Calculated properties

Task: estimate the PBE0-D3(BJ) result for gaseous MnCp(C2H4)(CO)2.
Answer: shortest Mn-C bond length (center to ligand) 1.763 Å, maximum centre–ligand Mn–C bond distance 2.160 Å, intrinsic atomic orbital (IAO) charge of the central Mn atom 0.65 e and Bader charge of the central Mn atom 0.95 e

Q: What does ωB97X-D3(BJ) give for gaseous Mn(MeCp)(CO)⁺ (sextet, cation of: carbonyl(methylcyclopentadienyl)manganese)?
A: The min. Mn-C distance (centre to ligand) is 2.159 Å, the maximum Mn–C distance (central atom to ligand) is 2.271 Å and the C-Mn-MeCp angle is 179 degrees.

Q: What does ωB97X-D3(BJ) give for gaseous MnMe(CO)4 (name: tetracarbonyl(methyl)manganese)?
A: The min. Mn-C distance (centre to ligand) is 1.800 Å, the maximum Mn–C distance (central atom to ligand) is 2.038 Å, the C-Mn-C bond angle (min.) is 85 degrees and the widest angle at manganese between two Mn–C bonds is 169 degrees.

Task: estimate the PBE0-D3(BJ) result for gaseous MnCp(CO)2(NH3).
Answer: shortest Mn-C bond length (center to ligand) 1.762 Å, maximum centre–ligand Mn–C bond distance 2.161 Å, Mn-N bond distance, center to ligand 2.073 Å, intrinsic atomic orbital (IAO) charge of the central Mn atom 0.60 e and Bader charge of the central Mn atom 0.97 e

Q: What does ωB97X-D3(BJ) give for gaseous Mn(MeCp)⁺ (sextet, cation of: (methylcyclopentadienyl)manganese)?
A: The min. Mn-C distance (centre to ligand) is 2.248 Å and the maximum Mn–C distance (central atom to ligand) is 2.273 Å.

Q: What does ωB97X-D3(BJ) give for gaseous Mn(EtCp) (name: (ethylcyclopentadienyl)manganese)?
A: The min. Mn-C distance (centre to ligand) is 2.385 Å and the maximum Mn–C distance (central atom to ligand) is 2.395 Å.

Task: estimate the ωB97X-D3(BJ) result for gaseous Mn(MeCp)(CO)3⁺ (doublet, cation of: tricarbonyl(methylcyclopentadienyl)manganese).
Answer: min. Mn-C distance (centre to ligand) 1.889 Å, maximum Mn–C distance (central atom to ligand) 2.202 Å, C-Mn-C bond angle (min.) 89 degrees, widest angle at manganese between two Mn–C bonds 102 degrees, smallest C-Mn-MeCp angle 120 degrees and largest C-Mn-MeCp angle 124 degrees

Q: What does ωB97X-D3(BJ) give for gaseous Mn(EtCp)⁻ (sextet, anion of: (ethylcyclopentadienyl)manganese)?
A: The min. Mn-C distance (centre to ligand) is 2.750 Å and the maximum Mn–C distance (central atom to ligand) is 2.768 Å.

Q: What does ωB97X-D3(BJ) give for gaseous Mn(EtCp)2⁺ (triplet, cation of: bis(ethylcyclopentadienyl)manganese)?
A: The min. Mn-C distance (centre to ligand) is 2.081 Å, the maximum Mn–C distance (central atom to ligand) is 2.174 Å and the EtCp-Mn-EtCp angle is 179 degrees.

Task: estimate the ωB97X-D3(BJ) result for gaseous MnMe(CO)3⁻ (doublet, anion of: tricarbonyl(methyl)manganese).
Answer: min. Mn-C distance (centre to ligand) 1.785 Å, maximum Mn–C distance (central atom to ligand) 2.063 Å, C-Mn-C bond angle (min.) 91 degrees and widest angle at manganese between two Mn–C bonds 155 degrees

Q: What does ωB97X-D3(BJ) give for gaseous Mn(CO)3⁻ (triplet, anion of: tricarbonylmanganese) (remark: a ground state's spin is unsure)?
A: The min. Mn-C distance (centre to ligand) is 1.833 Å, the maximum Mn–C distance (central atom to ligand) is 1.838 Å, the C-Mn-C bond angle (min.) is 91 degrees and the widest angle at manganese between two Mn–C bonds is 178 degrees.